Computed values

Task: estimate the r²SCAN result for Ca₂MgScSe₄ [#10].
Answer: quadrupole coupling size (Sc) 3.29 MHz and highest NQR line (Sc) 0.677 MHz

Task: estimate the r²SCAN result for Y₄NiIn [#216].
Answer: quadrupole coupling size (In) 206 MHz and highest NQR line (In) 34.3 MHz

Task: estimate the r²SCAN result for La₂Ni₃PdSb₄ [#115].
Answer: quadrupole coupling size (Pd) 9.92 MHz and highest NQR line (Pd) 2.98 MHz

Task: estimate the r²SCAN result for La₂Ni₁₅Cu₂ [#166].
Answer: quadrupole coupling size (Cu) 16.2 MHz and highest NQR line (Cu) 8.11 MHz

Q: What does r²SCAN+rVV10 give for Rb₂CoPd₂S₄ [#69]?
A: The quadrupole coupling size (Co) is 128 MHz, the highest NQR line (Co) is 26.6 MHz, the field gradient Vzz (S) is -4.20 ×10²¹ V/m², the field gradient's asymmetry (S) is 0.99, the quadrupole coupling size (S) is 7.05 MHz and the highest NQR line (S) is 4.06 MHz.

Q: What does r²SCAN+U+rVV10 give for Rb₃TiCl₄F₂ [#139]?
A: The quadrupole coupling size (Cl) is 9.36 MHz, the highest NQR line (Cl) is 4.70 MHz, the field gradient Vzz (F) is 2.34 ×10²¹ V/m² and the field gradient's asymmetry (F) is 0.00.

Q: What does r²SCAN give for Zr2NbGe [P4/mmm]?
A: The quadrupole coupling size (Nb) is 48.4 MHz, the highest NQR line (Nb) is 8.06 MHz, the field gradient Vzz (Ge) is 0.49 ×10²¹ V/m², the field gradient's asymmetry (Ge) is 0.00, the quadrupole coupling size (Ge) is 2.31 MHz and the highest NQR line (Ge) is 0.385 MHz.

Task: estimate the r²SCAN+U result for KMgPuCl6 [P-31c].
Answer: quadrupole coupling size (Mg) 0.308 MHz, highest NQR line (Mg) 0.089 MHz, field gradient Vzz (Cl) -4.71 ×10²¹ V/m², field gradient's asymmetry (Cl) 0.32, quadrupole coupling size (Cl) 9.31 MHz and highest NQR line (Cl) 4.74 MHz

Task: estimate the r²SCAN+rVV10 result for C₁₀H₆ClNO₂ [#14].
Answer: quadrupole coupling size (Cl) 68.5 MHz and highest NQR line (Cl) 34.3 MHz

Task: estimate the r²SCAN result for BaSc(AsO₄)₂ [#12].
Answer: quadrupole coupling size (Sc) 5.83 MHz, highest NQR line (Sc) 1.24 MHz, field gradient Vzz (As) 4.89 ×10²¹ V/m², field gradient's asymmetry (As) 0.99, quadrupole coupling size (As) 36.7 MHz and highest NQR line (As) 21.1 MHz

Q: What does r²SCAN give for CsLiCeO₃ [#63]?
A: The quadrupole coupling size (Li) is 0.139 MHz, the highest NQR line (Li) is 0.076 MHz, the field gradient Vzz (Ce) is 25.0 ×10²¹ V/m² and the field gradient's asymmetry (Ce) is 0.64.

Task: estimate the r²SCAN result for Zr₂Pt₂Bi [#127].
Answer: quadrupole coupling size (Bi) 56.3 MHz and highest NQR line (Bi) 9.38 MHz

Q: What does r²SCAN give for Hf3Cu4Ge2 [P-62m]?
A: The quadrupole coupling size (Ge) is 19.8 MHz and the highest NQR line (Ge) is 3.29 MHz.

Task: estimate the r²SCAN result for MgNiGe2 [Cmcm].
Answer: quadrupole coupling size (Ni) 1.78 MHz, highest NQR line (Ni) 0.900 MHz, field gradient Vzz (Ge) 7.88 ×10²¹ V/m², field gradient's asymmetry (Ge) 0.05, quadrupole coupling size (Ge) 37.3 MHz and highest NQR line (Ge) 6.22 MHz

Task: estimate the r²SCAN result for BaBOF₃ [#14].
Answer: quadrupole coupling size (B) 1.10 MHz, highest NQR line (B) 0.594 MHz, field gradient Vzz (O) 9.67 ×10²¹ V/m², field gradient's asymmetry (O) 0.49, quadrupole coupling size (O) 5.99 MHz and highest NQR line (O) 1.72 MHz

Q: What does r²SCAN give for Sr₂Rh₄InSb₃ [#115]?
A: The quadrupole coupling size (In) is 56.3 MHz and the highest NQR line (In) is 9.38 MHz.